Simulation summary

Crystal	Symmetry	System	Method	Remark	Result
amorphous HfO$_2$ with 6.7 OH per 100 Å² of surface	-	reaction Hthd → thd* + H* (by O-H scission; Hthd = 2,2,6,6-tetramethyl-3,5-heptanedione (enol)), 2.39 nm² supercell	HSE06-D3(BJ)//r2SCAN+rVV10	not checked against measurements; one patch of a glass that a learned potential made; other bonds change too	ΔE, separated reactants → adsorbed products -1.86 eV
rhombohedral ZnInGaO$_4$ (indium gallium zinc oxide)	No. 160	tungsten at the zinc position (W$_{\mathrm{Zn}}$), using elemental reference phases for the atomic chemical potentials	rev-vdW-DF2 with HSE06 band edges	an unsure finite-size correction; not checked against measurements	formation energy with the Fermi level at midgap -2.96 eV; stable charge state q at midgap E$_F$ 4 e
α-alumina	-	oxygen interstitial (O$_{\mathrm{i}}$), charge -2, atom: Al with 6 O at 1.78 to 2.09 Å, 3.9 Å from the defect	r2SCAN ΔSCF	such values missed their lab check, which had only other elements	Al 2p core-level shift relative to the perfect crystal -0.92 eV; Al 2p BE shift due to initial-state effects, relative to the perfect lattice -0.92 eV; final-state relaxation contribution to the Al 2p BE shift from the perfect-lattice value 0.00 eV
a-InGaZnO (In:Ga:Zn = 2:1:2)	-	O atom (bonded to 2 In and 2 Zn; 3.81 Å from the defect) at an O vacancy holding two H (charge +2; as one H on metal and a hydroxyl; the missing O was bonded to 2 In and 2 Zn; nearest metals In at 2.2 Å, In at 2.6 Å, Zn at 2.7 Å, Zn at 3.0 Å and In at 3.8 Å)	r2SCAN	not checked against measurements; a learned potential made the glass; the structure isn't a minimum in HSE06; without the cell's charged background, about 0.2 eV higher per unit of positive charge; with the core hole its sign may differ	initial-state O 1s binding energy relative to the average for oxygen in the defect-free film 0.54 eV; initial-state ΔBE(O 1s) vs. the same atom without the defect 0.39 eV
fluorinated (10$\bar{1}$0)-oriented wurtzite ZnO, fluorine areal density 11.9×10¹⁴ cm⁻²	-	reaction Zn* + 2 F* + HBr(g) → Zn vacancy + ZnFBr(g) + HF(g) at a top Zn atom (originally bonded to 4 F and 1 O), 1.34 nm² surface cell	r2SCAN+rVV10	this method missed its lab check on which materials etch; the surface is metastable, as it has a lower form	energy of the overall reaction per atom removed 1.92 eV
anion dissociation (SiBr$_3$⁻ → SiBr$_2$ + Br⁻, gas phase)	-	-	ωB97M-V//ωB97X-D3(BJ)	not checked against measurements	dissociation energy D_0 1.97 eV
a-InGaZnO (In:Ga:Zn = 2:2:1)	-	mean spectrum of 32 random O atoms, pristine, broadened by 1 eV, energies aligned to the experimental peak of ZnO	LAK with a full core hole on r2SCAN geometries	such values missed their lab check; a learned potential made the glass	onset energy of the oxygen K-edge NEXAFS spectrum at the 0.25 Mb level 531.73 eV; centroid energy of the O K-edge absorption spectrum between 528 and 548 eV 538.41 eV; photon energy at the only peak of the oxygen K-edge X-ray absorption spectrum 533.9 eV
an isolated pair of neutral Zr and Re atoms	-	lowest electronic state found, head-on collision, by centre-of-mass energy	scalar-relativistic CCSD(T)	not checked against measurements	distance of closest approach r$_0$ at E = 300 eV 0.940 Å; distance of closest approach r$_0$ at E = 1000 eV 0.707 Å
amorphous SiO$_2$ substrate (OH density 4.1/nm²) after the tetrakis(dimethylamino)molybdenum precursor chemisorbs on O-H* and loses one ligand as dimethylamine to leave O-Mo(NMe2)3*	-	reaction Mo(NMe2)3* + H2 → MoH(NMe2)2* + HNMe2, A = 1.45 nm², P = 10 Pa	transition-state theory on ωB97M-V//r2SCAN+rVV10	not checked against measurements; a structure isn't fully relaxed; one patch of a glass that a learned potential made; the adsorbed molecule has a nearly broken bond; the slab has a lower form	log10 of the net turnover frequency in s⁻¹ at 150 °C, neglecting competing reactions -8.8; log10 of the net turnover frequency in s⁻¹ at 250 °C, neglecting competing reactions -6.6; log10 of the net turnover frequency in s⁻¹ at 350 °C, neglecting competing reactions -5.1; log10 of the net turnover frequency in s⁻¹ at 450 °C, neglecting competing reactions -4.0
a-SiO$_2$ on a-InGaZnO$_4$	-	model's only O atom bonded to two Zn and one Ga in the amorphous InGaZnO4 in a stack	PBEsol on HSE06 geometries	atoms' shifts narrowly missed their lab check; one small model of the interface	initial-state O 1s chemical shift referenced to the mean peak position inside the amorphous InGaZnO$_4$ layer -0.07 eV
InGaZnO4 (R3m) with Ce on 25% of the Ga sites (3.1×10²¹ cm⁻³)	-	crystal with Ga and Zn in separate layers, periodic array of neutral dopants, at the undoped r2SCAN lattice, no spin-orbit coupling	TASK on r2SCAN geometries	not checked against measurements; dopant states pin the Fermi level, so the carrier count is an estimate	mean energy of the lowest minority-spin Ce f level in the conduction band (above the valence band edge) 4.50 eV; bottom of the lowest minority-spin Ce f level in the conduction band (above the valence band edge) 4.11 eV; top of the lowest minority-spin Ce f level in the conduction band (above the valence band edge) 4.56 eV; filling of the lowest minority-spin Ce f level in the conduction band 0.0 %; share on Ce of the lowest minority-spin Ce f level in the conduction band 86 %
Si$_{32}$C$_{16}$O$_{48}$H$_{32}$ supercell representing OSG (SiCOH) with one CH$_2$ bridge per three oxygen bridges	-	one He atom, at the bottleneck of one simulation cell, within a ring of 7 Si and 7 O, centered 2.46 Å from the nearest atom of the unperturbed glass, shortest contact He···O 2.52 Å	r2SCAN on r2SCAN+rVV10 geometries	not checked against measurements; the glass is a bond-switching model	permeation barrier (highest point on the lowest-barrier path through the glass, relative to the free gas) 0.12 eV; activation energy for diffusion, from the most stable site to the top of the easiest path through the glass 0.12 eV